r2SCAN+rVV10 run on amorphous ZnInOx (Zn:In = 65:35) (remark: a learned potential made the glass; this method failed its lab check; its conductivities tend to be low) finished: thermal conductivity at 100 K from Allen-Feldman theory = 0.471 W m⁻¹ K⁻¹, thermal conductivity at 150 K from Allen-Feldman theory = 0.605 W m⁻¹ K⁻¹, thermal conductivity at 200 K from Allen-Feldman theory = 0.694 W m⁻¹ K⁻¹, thermal conductivity at 250 K from Allen-Feldman theory = 0.755 W m⁻¹ K⁻¹, thermal conductivity at 400 K from Allen-Feldman theory = 0.844 W m⁻¹ K⁻¹, thermal conductivity at 500 K from Allen-Feldman theory = 0.869 W m⁻¹ K⁻¹